| formula | functional | height of Ga above the clean surface's top atoms [Å] | displacement of Ga from the lattice site [Å] | distance from Ga to the nearest Ti [Å] | Bader charge of Ga [e] | largest displacement of a host atom [Å] |
|---|---|---|---|---|---|---|
| one Ga_N substitutional defect at 4.3 Å depth under the TiN(100) surface | rev-vdW-DF2 | -4.22 | 0.08 | 2.29 | -0.90 | 0.30 |